Relaxed structures from a DFT study of interstitial B at the coincidence interface of Si-terminated NiSi2(111) with N-terminated TiN(111)

They can include metastable forms and reference structures, such as a clean host or a free molecule. Learned potentials proposed many of the starting structures, and made any amorphous part.

A slab (BN48Ni36Si72Ti36), relaxed in r2SCAN with the first 45 atoms held:
193
Lattice="9.52 3.2978 0 -7.616 6.5957 0 0 0 37.05" pbc="T T F"
Ti 0.306 1.656 12.431
Ti 2.287 3.661 12.417
Ti -0.454 4.377 12.404
Ti -3.348 4.911 12.533
Ti 3.202 8.759 12.548
Ti -2.504 2.222 12.554
Ti 5.094 3.204 12.62
Ti 4.212 5.913 12.556
Ti 1.45 6.527 12.563
Ti -1.447 7.036 12.591
Ti -4.405 7.54 12.559
Ti 0.417 9.352 12.62
N 1.895 2.041 13.598
N -0.888 2.814 13.59
N 1.159 4.834 13.589
N 6.697 3.858 13.659
N -1.688 5.34 13.724
N 0.177 7.631 13.656
N -2.803 8.081 13.655
N 0.099 0.089 13.759
N -3.789 3.319 13.809
N 3.753 4.257 13.755
N -4.71 5.871 13.808
N 3.059 7.093 13.819
Si -4.98 4.329 14.694
Si 1.004 1.163 14.906
Si -1.187 4.036 14.895
Si 2.369 4.491 14.895
Si 6.536 4.207 15.338
Si 0.58 7.601 15.334
Si -3.011 7.752 15.336
Ni -3.132 3.182 15.876
Ni -4.908 6.486 15.88
Ni 2.627 6.594 15.879
Ni 0.74 3.223 16.095
Ni 8.427 3.162 16.114
Ni 4.562 3.312 16.117
Ni -1.251 6.493 16.138
Si -1.142 2.089 16.631
Si 2.664 2.154 16.641
Si 0.696 5.419 16.644
Si -3.08 5.336 16.718
Si 4.481 5.473 16.72
Si -1.163 8.72 16.693
Si 2.723 8.744 16.725
B 1.353 6.541 6.133
N 1.08 5.119 6.435
N 2.721 7.013 6.446
N 1.989 2.167 6.483
N -0.86 2.716 6.482
N 6.765 3.748 6.505
N -4.71 5.957 6.496
N 5.752 6.525 6.497
N 0.257 7.489 6.455
N -2.735 8.161 6.505
N 3.89 4.337 6.565
N -1.818 5.438 6.56
N 1.982 9.816 6.564
Ti 0.731 3.3 7.228
Ti -2.179 3.771 7.344
Ti -5.944 7.126 7.348
Ti 4.465 7.609 7.258
Ti -1.146 8.694 7.29
Ti -1.175 1.076 7.352
Ti 3.607 2.659 7.354
Ti 5.515 4.851 7.362
Ti -3.137 6.519 7.355
Ti 2.728 5.345 7.569
Ti -0.368 5.945 7.566
Ti 1.689 8.31 7.584
N 0.395 1.604 8.797
N 5.182 3.2 8.836
N 2.305 3.777 8.804
N -0.543 4.34 8.805
N -3.432 4.873 8.831
N 7.048 5.431 8.816
N 4.203 5.983 8.843
N -1.485 7.084 8.846
N -4.353 7.613 8.815
N 3.253 8.724 8.848
N 0.394 9.278 8.849
N 1.366 6.549 8.938
Ti 1.997 2.14 9.985
Ti -0.875 2.698 9.981
Ti 1.051 4.899 10.037
Ti -1.864 5.421 10.04
Ti -4.686 5.964 10.035
Ti 5.76 6.516 10.034
Ti 6.742 3.776 10.067
Ti 3.924 4.306 10.057
Ti -7.528 6.565 10.059
Ti 2.942 7.092 10.095
Ti 0.109 7.643 10.118
Ti -2.758 8.15 10.061
N 0.717 3.224 11.183
N -2.147 3.794 11.241
N 3.59 2.62 11.27
N -4.987 4.332 11.3
N 8.283 4.353 11.27
N 5.471 4.866 11.304
N 2.65 5.415 11.262
N -0.201 6.014 11.272
N -3.079 6.521 11.292
N -5.954 7.073 11.252
N 1.67 8.21 11.314
N -1.188 8.734 11.348
Si -3.104 3.209 18.186
Si -4.94 6.486 18.189
Si 2.651 6.561 18.189
Si 0.742 3.217 18.309
Si 8.412 3.229 18.323
Si 4.516 3.269 18.324
Si -1.185 6.473 18.339
Ni -1.203 2.138 19.041
Ni 2.653 2.07 19.033
Ni 0.775 5.445 19.035
Ni -1.165 8.727 19.018
Ni -3.085 5.376 19.091
Ni 4.522 5.463 19.086
Ni 2.686 8.725 19.101
Si 0.728 1.038 19.813
Si -1.146 4.325 19.807
Si 2.641 4.298 19.786
Si 6.432 4.333 19.805
Si -3.06 7.598 19.805
Si 0.749 7.631 19.798
Si -4.971 4.326 19.868
Si -1.178 2.133 21.379
Si 2.649 2.095 21.367
Si -3.075 5.407 21.4
Si 0.753 5.418 21.362
Si 4.546 5.444 21.391
Si -1.166 8.729 21.362
Si 2.649 8.727 21.407
Ni -1.14 4.332 22.138
Ni 2.651 4.284 22.102
Ni 6.44 4.331 22.134
Ni -3.05 7.613 22.128
Ni 0.72 7.617 22.12
Ni 0.72 1.043 22.152
Ni -4.974 4.335 22.2
Si -3.041 3.225 22.932
Si 4.57 3.219 22.924
Si 8.338 3.231 22.912
Si 2.627 6.496 22.864
Si -4.988 6.559 22.934
Si 0.735 3.225 22.962
Si -1.169 6.5 22.956
Si 2.664 4.29 24.449
Si -4.973 4.353 24.498
Si 6.521 4.364 24.54
Si -3.059 7.628 24.472
Si 0.706 7.582 24.453
Si 0.644 1.089 24.586
Si -1.144 4.266 24.558
Ni 2.617 6.477 25.125
Ni 8.325 3.134 25.174
Ni 4.58 3.217 25.216
Ni -3.078 3.264 25.201
Ni -4.968 6.591 25.216
Ni 0.799 3.28 25.265
Ni -1.191 6.506 25.268
Si 4.546 5.436 25.922
Si 2.651 8.689 25.861
Si 2.663 2.165 26.077
Si -3.11 5.437 26.063
Si 0.721 5.444 26.061
Si -1.178 8.716 26.057
Ni -1.125 2.057 26.56
Si -3.033 3.224 27.515
Si 8.345 3.175 27.512
Si 2.575 6.465 27.495
Si 0.666 3.208 27.619
Si 4.514 3.262 27.578
Si -5.041 6.61 27.603
Si -1.22 6.583 27.638
Ni 2.663 8.59 28.045
Ni 4.526 5.5 28.122
Ni 2.67 2.223 28.405
Ni -3.136 5.442 28.352
Ni 0.67 5.446 28.373
Ni -1.204 8.79 28.371
Ni 0.503 1.066 28.581
Si -1.35 2.137 29.004
Si -3.098 7.642 29.101
Si 0.772 7.727 29.133
Si -1.238 4.495 29.174
Si 2.652 4.457 29.157
Si 4.498 7.638 29.236
Si 6.108 4.311 29.374
Si 2.583 9.068 30.27
Si 1.629 1.551 30.453
Si 4.347 5.489 30.541

A slab (BN48Ni36Si72Ti36), relaxed in r2SCAN with the first 45 atoms held:
193
Lattice="9.52 3.2978 0 -7.616 6.5957 0 0 0 37.05" pbc="T T F"
Ti 0.306 1.656 12.431
Ti 2.287 3.661 12.417
Ti -0.454 4.377 12.404
Ti -3.348 4.911 12.533
Ti 3.202 8.759 12.548
Ti -2.504 2.222 12.554
Ti 5.094 3.204 12.62
Ti 4.212 5.913 12.556
Ti 1.45 6.527 12.563
Ti -1.447 7.036 12.591
Ti -4.405 7.54 12.559
Ti 0.417 9.352 12.62
N 1.895 2.041 13.598
N -0.888 2.814 13.59
N 1.159 4.834 13.589
N 6.697 3.858 13.659
N -1.688 5.34 13.724
N 0.177 7.631 13.656
N -2.803 8.081 13.655
N 0.099 0.089 13.759
N -3.789 3.319 13.809
N 3.753 4.257 13.755
N -4.71 5.871 13.808
N 3.059 7.093 13.819
Si -4.98 4.329 14.694
Si 1.004 1.163 14.906
Si -1.187 4.036 14.895
Si 2.369 4.491 14.895
Si 6.536 4.207 15.338
Si 0.58 7.601 15.334
Si -3.011 7.752 15.336
Ni -3.132 3.182 15.876
Ni -4.908 6.486 15.88
Ni 2.627 6.594 15.879
Ni 0.74 3.223 16.095
Ni 8.427 3.162 16.114
Ni 4.562 3.312 16.117
Ni -1.251 6.493 16.138
Si -1.142 2.089 16.631
Si 2.664 2.154 16.641
Si 0.696 5.419 16.644
Si -3.08 5.336 16.718
Si 4.481 5.473 16.72
Si -1.163 8.72 16.693
Si 2.723 8.744 16.725
N 1.996 2.124 6.501
N -0.874 2.677 6.5
N -3.728 3.229 6.519
N 6.744 3.775 6.528
N 3.9 4.328 6.516
N 1.041 4.886 6.5
N -1.82 5.434 6.512
N -4.672 5.974 6.518
N 2.944 7.082 6.52
N 0.085 7.636 6.527
N -2.762 8.175 6.526
N 1.986 9.821 6.516
Ti -1.184 1.028 7.331
Ti 3.579 2.681 7.33
Ti 0.721 3.23 7.298
Ti -2.134 3.782 7.318
Ti -4.991 4.329 7.335
Ti 5.485 4.878 7.343
Ti 2.627 5.426 7.323
Ti -0.233 5.98 7.326
Ti -3.09 6.533 7.337
Ti -5.946 7.078 7.322
Ti 1.67 8.173 7.343
Ti -1.183 8.726 7.362
N 0.393 1.575 8.839
N 2.318 3.772 8.839
N -0.547 4.34 8.835
N 5.162 3.218 8.886
N -3.403 4.881 8.879
N -6.265 5.43 8.883
N 7.048 5.429 8.867
N 4.211 5.973 8.883
N 1.366 6.543 8.866
N -1.489 7.083 8.881
N -4.348 7.61 8.866
N 0.394 9.285 8.886
Ti 1.992 2.111 9.978
Ti -0.881 2.685 9.974
Ti 3.898 4.327 10.013
Ti 1.054 4.89 9.973
Ti -1.818 5.434 9.998
Ti -4.673 5.966 10.036
Ti -7.534 6.525 10.013
Ti 5.786 6.531 10.035
Ti 2.952 7.086 10.043
Ti 6.732 3.783 10.066
Ti 0.102 7.642 10.061
Ti -2.766 8.159 10.06
N 0.719 3.228 11.178
N -2.138 3.797 11.239
N 2.64 5.42 11.249
N -5.958 7.066 11.249
N 3.586 2.629 11.268
N -4.992 4.328 11.297
N 8.289 4.347 11.269
N 5.463 4.866 11.301
N -0.192 6.013 11.258
N -3.068 6.521 11.29
N 1.669 8.198 11.3
N -1.183 8.73 11.346
Si -3.109 3.212 18.187
Si -4.944 6.488 18.19
Si 2.65 6.56 18.19
Si 0.739 3.219 18.308
Si 8.409 3.229 18.322
Si 4.512 3.267 18.323
Si -1.188 6.467 18.338
Ni -1.21 2.141 19.037
Ni 2.65 2.071 19.04
Ni 0.776 5.446 19.04
Ni -1.168 8.717 19.013
Ni -3.091 5.38 19.103
Ni 4.521 5.461 19.089
Ni 2.683 8.725 19.101
Si 0.721 1.04 19.81
Si -1.147 4.327 19.806
Si 2.639 4.299 19.794
Si 6.431 4.324 19.797
Si -3.064 7.6 19.815
Si 0.747 7.631 19.805
Si -4.978 4.323 19.871
Si -1.191 2.132 21.372
Si 2.638 2.099 21.374
Si -3.083 5.411 21.413
Si 0.752 5.425 21.367
Si 4.542 5.435 21.393
Si -1.169 8.714 21.358
Si 2.642 8.73 21.409
Ni 0.698 1.049 22.145
Ni -1.141 4.339 22.137
Ni 2.648 4.288 22.113
Ni 6.438 4.301 22.117
Ni 0.722 7.625 22.134
Ni -4.985 4.328 22.205
Ni -3.058 7.62 22.151
Si -3.043 3.201 22.885
Si 4.564 3.228 22.948
Si 8.336 3.23 22.946
Si 2.616 6.494 22.891
Si -5.01 6.562 22.912
Si 0.733 3.226 22.968
Si -1.165 6.51 22.955
Si -4.995 4.345 24.5
Si -1.151 4.272 24.544
Si 2.652 4.309 24.465
Si 6.502 4.319 24.521
Si 0.7 7.592 24.479
Si -3.073 7.653 24.495
Si 0.615 1.099 24.59
Ni -3.065 3.199 25.122
Ni 8.32 3.138 25.23
Ni 2.594 6.48 25.159
Ni -5.013 6.618 25.17
Ni 4.561 3.244 25.257
Ni 0.789 3.285 25.273
Ni -1.196 6.521 25.268
Si -3.13 5.401 25.898
Si 2.652 8.695 25.92
Si 4.547 5.467 25.963
Si 2.658 2.19 26.09
Si 0.682 5.441 26.108
Si -1.193 8.724 26.1
Ni -1.092 2.054 26.632
Si -2.983 3.191 27.433
Si 2.477 6.481 27.54
Si 0.71 3.23 27.64
Si 8.398 3.159 27.58
Si 4.553 3.386 27.63
Si -1.32 6.549 27.645
Si -5.059 6.741 27.553
Ni -3.325 5.338 28.079
Ni 2.805 8.591 28.131
Ni 4.523 5.692 28.182
Ni 2.733 2.299 28.428
Ni 0.563 5.458 28.441
Ni -1.214 8.784 28.402
Ni 0.517 1.109 28.666
Si -1.341 2.279 29.036
Si 2.635 4.542 29.198
Si 0.8 7.738 29.175
Si -3.146 7.462 29.273
Si 6.13 4.384 29.366
Si -1.474 4.665 29.464
Si -4.921 4.54 29.963
B -3.164 5.586 30.1
Si 1.865 1.5 30.436
Si 2.531 9.117 30.354
Si 4.377 5.475 30.579

A slab (BN48Ni36Si72Ti36), relaxed in r2SCAN with the first 45 atoms held:
193
Lattice="9.52 3.2978 0 -7.616 6.5957 0 0 0 37.05" pbc="T T F"
Ti 0.306 1.656 12.431
Ti 2.287 3.661 12.417
Ti -0.454 4.377 12.404
Ti -3.348 4.911 12.533
Ti 3.202 8.759 12.548
Ti -2.504 2.222 12.554
Ti 5.094 3.204 12.62
Ti 4.212 5.913 12.556
Ti 1.45 6.527 12.563
Ti -1.447 7.036 12.591
Ti -4.405 7.54 12.559
Ti 0.417 9.352 12.62
N 1.895 2.041 13.598
N -0.888 2.814 13.59
N 1.159 4.834 13.589
N 6.697 3.858 13.659
N -1.688 5.34 13.724
N 0.177 7.631 13.656
N -2.803 8.081 13.655
N 0.099 0.089 13.759
N -3.789 3.319 13.809
N 3.753 4.257 13.755
N -4.71 5.871 13.808
N 3.059 7.093 13.819
Si -4.98 4.329 14.694
Si 1.004 1.163 14.906
Si -1.187 4.036 14.895
Si 2.369 4.491 14.895
Si 6.536 4.207 15.338
Si 0.58 7.601 15.334
Si -3.011 7.752 15.336
Ni -3.132 3.182 15.876
Ni -4.908 6.486 15.88
Ni 2.627 6.594 15.879
Ni 0.74 3.223 16.095
Ni 8.427 3.162 16.114
Ni 4.562 3.312 16.117
Ni -1.251 6.493 16.138
Si -1.142 2.089 16.631
Si 2.664 2.154 16.641
Si 0.696 5.419 16.644
Si -3.08 5.336 16.718
Si 4.481 5.473 16.72
Si -1.163 8.72 16.693
Si 2.723 8.744 16.725
B -0.557 4.336 6.128
N -0.83 2.91 6.436
N 0.815 4.807 6.432
N -1.648 5.282 6.448
N 1.992 2.126 6.55
N 6.759 3.807 6.506
N 3.861 4.323 6.495
N -4.64 5.953 6.497
N -7.536 6.559 6.494
N 2.91 7.06 6.497
N -2.742 8.144 6.507
N -3.721 3.23 6.566
N 0.082 7.626 6.574
Ti 2.564 5.403 7.246
Ti -1.171 1.086 7.259
Ti -3.047 6.493 7.27
Ti -5.912 7.047 7.347
Ti 3.611 2.651 7.356
Ti 5.444 4.864 7.362
Ti 4.486 7.609 7.355
Ti 1.675 8.214 7.361
Ti -1.175 8.769 7.383
Ti 0.825 3.138 7.544
Ti -2.264 3.734 7.571
Ti -0.21 6.113 7.579
N 0.386 1.581 8.804
N 5.159 3.22 8.835
N 2.31 3.776 8.804
N -3.4 4.88 8.843
N -6.265 5.429 8.832
N 7.052 5.43 8.83
N 4.183 5.967 8.836
N 1.364 6.535 8.828
N -1.493 7.076 8.847
N -4.326 7.589 8.817
N 0.401 9.311 8.838
N -0.548 4.342 8.913
Ti 2.023 2.093 10.025
Ti -0.878 2.69 10.037
Ti 3.881 4.321 10.017
Ti 1.044 4.889 10.034
Ti -4.655 5.955 10.035
Ti -7.53 6.545 10.014
Ti 2.932 7.087 10.04
Ti 6.732 3.805 10.067
Ti -1.815 5.433 10.065
Ti 5.745 6.514 10.072
Ti 0.108 7.677 10.099
Ti -2.756 8.15 10.066
N 0.729 3.221 11.191
N -5.956 7.056 11.25
N 3.596 2.627 11.271
N -2.151 3.794 11.253
N 8.286 4.341 11.274
N 5.456 4.861 11.303
N 2.646 5.424 11.253
N -0.187 6.028 11.272
N -3.075 6.524 11.296
N 4.516 7.628 11.297
N 1.675 8.207 11.302
N -1.186 8.738 11.345
Si -3.104 3.209 18.186
Si -4.94 6.486 18.19
Si 2.652 6.562 18.19
Si 0.742 3.217 18.309
Si 8.413 3.229 18.323
Si 4.517 3.269 18.324
Si -1.184 6.473 18.339
Ni -1.202 2.139 19.041
Ni 2.654 2.07 19.033
Ni 0.776 5.445 19.035
Ni -1.164 8.727 19.018
Ni -3.084 5.376 19.092
Ni 4.523 5.463 19.087
Ni 2.687 8.725 19.102
Si 0.729 1.038 19.814
Si -1.145 4.325 19.808
Si 2.642 4.298 19.787
Si 6.432 4.333 19.805
Si -3.06 7.598 19.806
Si 0.75 7.631 19.799
Si -4.97 4.326 19.869
Si -1.177 2.133 21.38
Si 2.65 2.095 21.368
Si -3.074 5.407 21.402
Si 0.755 5.418 21.363
Si 4.548 5.444 21.392
Si -1.165 8.729 21.363
Si 2.651 8.727 21.409
Ni -1.138 4.332 22.14
Ni 2.653 4.284 22.103
Ni 6.442 4.331 22.135
Ni -3.049 7.613 22.13
Ni 0.722 7.617 22.121
Ni 0.722 1.043 22.153
Ni -4.972 4.335 22.201
Si -3.039 3.225 22.933
Si 4.572 3.219 22.925
Si 8.34 3.231 22.913
Si 2.629 6.496 22.866
Si -4.986 6.559 22.936
Si 0.737 3.225 22.963
Si -1.167 6.5 22.958
Si 2.666 4.291 24.451
Si -4.971 4.353 24.5
Si 6.524 4.364 24.542
Si -3.057 7.628 24.474
Si 0.709 7.583 24.455
Si 0.646 1.089 24.587
Si -1.142 4.267 24.559
Ni 2.619 6.477 25.127
Ni 8.327 3.135 25.176
Ni 4.582 3.217 25.218
Ni -3.075 3.265 25.203
Ni -4.965 6.591 25.217
Ni 0.802 3.28 25.266
Ni -1.189 6.507 25.27
Si 4.548 5.436 25.924
Si 2.654 8.689 25.862
Si 2.665 2.165 26.079
Si -3.108 5.437 26.065
Si 0.723 5.445 26.063
Si -1.175 8.716 26.059
Ni -1.122 2.057 26.562
Si -3.03 3.224 27.517
Si 8.348 3.175 27.514
Si 2.578 6.465 27.497
Si 0.669 3.208 27.62
Si 4.517 3.263 27.579
Si -5.038 6.61 27.604
Si -1.217 6.583 27.64
Ni 2.667 8.59 28.046
Ni 4.529 5.501 28.124
Ni 2.674 2.224 28.408
Ni -3.133 5.442 28.354
Ni 0.673 5.446 28.375
Ni -1.201 8.791 28.373
Ni 0.506 1.066 28.581
Si -1.345 2.139 29.006
Si -3.095 7.642 29.102
Si 0.775 7.728 29.136
Si -1.235 4.496 29.177
Si 2.655 4.457 29.159
Si 4.501 7.638 29.237
Si 6.112 4.312 29.373
Si 2.585 9.071 30.27
Si 1.629 1.554 30.455
Si 4.351 5.487 30.542

A slab (BN48Ni36Si72Ti36), relaxed in r2SCAN with the first 45 atoms held:
193
Lattice="9.52 3.2978 0 -7.616 6.5957 0 0 0 37.05" pbc="T T F"
Ti 0.306 1.656 12.431
Ti 2.287 3.661 12.417
Ti -0.454 4.377 12.404
Ti -3.348 4.911 12.533
Ti 3.202 8.759 12.548
Ti -2.504 2.222 12.554
Ti 5.094 3.204 12.62
Ti 4.212 5.913 12.556
Ti 1.45 6.527 12.563
Ti -1.447 7.036 12.591
Ti -4.405 7.54 12.559
Ti 0.417 9.352 12.62
N 1.895 2.041 13.598
N -0.888 2.814 13.59
N 1.159 4.834 13.589
N 6.697 3.858 13.659
N -1.688 5.34 13.724
N 0.177 7.631 13.656
N -2.803 8.081 13.655
N 0.099 0.089 13.759
N -3.789 3.319 13.809
N 3.753 4.257 13.755
N -4.71 5.871 13.808
N 3.059 7.093 13.819
Si -4.98 4.329 14.694
Si 1.004 1.163 14.906
Si -1.187 4.036 14.895
Si 2.369 4.491 14.895
Si 6.536 4.207 15.338
Si 0.58 7.601 15.334
Si -3.011 7.752 15.336
Ni -3.132 3.182 15.876
Ni -4.908 6.486 15.88
Ni 2.627 6.594 15.879
Ni 0.74 3.223 16.095
Ni 8.427 3.162 16.114
Ni 4.562 3.312 16.117
Ni -1.251 6.493 16.138
Si -1.142 2.089 16.631
Si 2.664 2.154 16.641
Si 0.696 5.419 16.644
Si -3.08 5.336 16.718
Si 4.481 5.473 16.72
Si -1.163 8.72 16.693
Si 2.723 8.744 16.725
N 1.996 2.124 6.501
N -0.874 2.677 6.5
N -3.728 3.228 6.519
N 6.744 3.774 6.528
N 3.9 4.327 6.516
N 1.041 4.886 6.5
N -1.82 5.434 6.512
N -4.672 5.974 6.518
N 2.944 7.082 6.52
N 0.085 7.636 6.526
N -2.762 8.175 6.526
N 1.986 9.821 6.516
Ti -1.184 1.028 7.331
Ti 3.579 2.681 7.33
Ti 0.72 3.23 7.297
Ti -2.134 3.782 7.318
Ti -4.992 4.329 7.335
Ti 5.485 4.878 7.342
Ti 2.626 5.426 7.322
Ti -0.233 5.98 7.326
Ti -3.09 6.533 7.337
Ti -5.947 7.077 7.322
Ti 1.67 8.173 7.342
Ti -1.184 8.726 7.362
N 0.393 1.575 8.838
N 2.318 3.772 8.838
N -0.547 4.34 8.835
N 5.162 3.218 8.886
N -3.403 4.881 8.878
N -6.265 5.43 8.883
N 7.048 5.429 8.867
N 4.211 5.973 8.883
N 1.366 6.543 8.866
N -1.489 7.083 8.881
N -4.349 7.61 8.865
N 0.394 9.285 8.885
Ti 1.992 2.111 9.978
Ti -0.881 2.685 9.973
Ti 3.898 4.327 10.013
Ti 1.055 4.89 9.972
Ti -1.818 5.434 9.998
Ti -4.673 5.966 10.036
Ti -7.534 6.525 10.013
Ti 5.785 6.53 10.035
Ti 2.951 7.086 10.043
Ti 6.731 3.783 10.066
Ti 0.103 7.642 10.061
Ti -2.766 8.159 10.06
N 0.719 3.228 11.178
N -2.138 3.797 11.238
N 2.64 5.42 11.249
N -5.958 7.066 11.249
N 3.586 2.629 11.268
N -4.992 4.328 11.297
N 8.289 4.347 11.269
N 5.463 4.866 11.301
N -0.192 6.013 11.258
N -3.068 6.52 11.29
N 1.669 8.198 11.3
N -1.183 8.73 11.346
Si -3.101 3.211 18.185
Si -4.948 6.494 18.188
Si 2.652 6.554 18.191
Si 0.743 3.225 18.308
Si 8.408 3.228 18.323
Si 4.516 3.274 18.326
Si -1.188 6.477 18.338
Ni -1.197 2.141 19.038
Ni 2.653 2.08 19.045
Ni 0.769 5.449 19.048
Ni -1.172 8.727 19.033
Ni -3.095 5.385 19.075
Ni 4.533 5.465 19.096
Ni 2.682 8.714 19.088
Si 0.729 1.028 19.798
Si -1.162 4.33 19.796
Si 2.643 4.312 19.787
Si 6.442 4.336 19.816
Si -3.069 7.594 19.817
Si 0.746 7.636 19.81
Si -4.972 4.331 19.867
Si -1.169 2.134 21.373
Si 2.644 2.104 21.377
Si -3.092 5.413 21.386
Si 0.741 5.429 21.374
Si 4.565 5.45 21.403
Si -1.175 8.727 21.382
Si 2.645 8.71 21.395
Ni 0.724 1.009 22.123
Ni -1.176 4.345 22.122
Ni 2.659 4.315 22.104
Ni 0.715 7.625 22.14
Ni -4.971 4.342 22.198
Ni 6.476 4.334 22.152
Ni -3.075 7.601 22.153
Si 0.72 3.216 22.844
Si 4.584 3.228 22.889
Si 2.633 6.53 22.887
Si -3.058 3.229 22.953
Si 8.355 3.227 22.97
Si -5.004 6.542 22.983
Si -1.177 6.509 22.963
Si 2.67 4.332 24.439
Si -1.196 4.278 24.543
Si -4.988 4.379 24.519
Si -3.074 7.611 24.5
Si 0.716 7.606 24.485
Si 0.657 1.054 24.557
Si 6.561 4.376 24.575
Ni 4.623 3.22 25.141
Ni 0.75 3.253 25.064
Ni -3.131 3.275 25.231
Ni 2.639 6.549 25.153
Ni 8.365 3.136 25.273
Ni -1.196 6.516 25.28
Ni -5.002 6.564 25.303
Si 2.645 2.21 25.923
Si 0.749 5.407 25.91
Si 4.515 5.41 25.948
Si -3.105 5.447 26.112
Si -1.157 8.707 26.098
Si 2.65 8.701 26.127
Ni -1.2 2.102 26.545
Si 0.611 3.219 27.379
Si 4.654 3.199 27.512
Si -3.154 3.254 27.551
Si 8.389 3.26 27.63
Si 2.621 6.597 27.553
Si -1.143 6.512 27.657
Si -5.061 6.717 27.71
Ni 2.646 2.478 28.121
Ni 0.841 5.304 28.107
Ni 4.431 5.348 28.162
Ni -3.13 5.504 28.399
Ni -1.119 8.72 28.433
Ni 2.646 8.674 28.485
Ni 0.554 1.242 28.589
Si -1.348 2.342 28.984
Si 4.525 7.488 29.205
Si -3.225 7.778 29.19
Si 0.741 7.415 29.281
Si 6.16 4.283 29.386
Si -1.068 4.706 29.454
Si 2.293 4.426 30.141
B 0.624 5.571 30.142
Si 2.27 1.967 30.304
Si -7.001 6.662 30.486
Si 4.442 5.475 30.562
